{"formula": "Cs2RbNbOF5", "sg": "I4mm", "xc": "DFT-PBEsol", "volume [Å³ per atom]": 20}
{"formula": "Zr8Cr", "sg": "I4/mmm", "xc": "r2SCAN+rVV10", "volume [Å³ per atom]": 22}
{"formula": "La2DyAg", "sg": "I4/mmm", "xc": "PET-OMat-S (machine-learned potential)", "bulk modulus [GPa]": 35}
{"formula": "TaAg", "sg": "P4/mmm", "xc": "HSE12s", "density of states within about 0.2 eV of the Fermi level [states/eV per atom]": 0.668, "mean Fermi velocity [10⁵ m/s]": 6.569, "shear modulus (Hill average) [GPa]": 48.15, "Young's modulus (Hill average) [GPa]": 131.3, "elastic constant C11 [GPa]": 267.0, "elastic constant C12 [GPa]": 104.1}
{"formula": "C16H12N8Te2", "sg": "P-1", "xc": "r2SCAN+D3(BJ)", "remark": "doubtful", "electron effective mass [electron masses]": 5.71}
{"formula": "YGaSnSi", "sg": "P4/mmm", "xc": "DFT-PBEsol", "volume [Å³ per atom]": 20}
{"formula": "Sc2BiS", "sg": "R-3m", "xc": "DFT (r2SCAN)", "formation energy [eV per atom]": -1.4}
{"formula": "LuVO3 perovskite", "case": "at 5 GPa", "xc": "OFR2", "magnetic moment [μB per atom]": 0.4}
{"formula": "NpTe", "sg": "Fm-3m", "xc": "DFT-PBEsol", "magnetic moment [μB per atom]": 2.2}
{"formula": "AgCu2I4", "sg": "P-42m", "case": "+2% biaxial strain in the (110) plane", "xc": "vdW-DF3-opt2", "theoretical band gap [eV]": 0.0}
{"formula": "CsCo2Se2", "sg": "I4/mmm", "xc": "hybrid DFT (HSE06)", "theoretical band gap [eV]": 0.0}
{"formula": "Ti7In4", "sg": "R-3m", "xc": "BEEF-vdW", "density of states within about 0.4 eV of the Fermi level [states/eV per atom]": 1.322, "spin polarisation near the Fermi level [%]": -5.51}